Hf$_{4}$ZnInC$_{2}$(11$\bar{2}$0) surface (P$\bar{6}$m2, hexagonal), 6.5 Å thick film by DFT-HSE06 -> work function 3.3 eV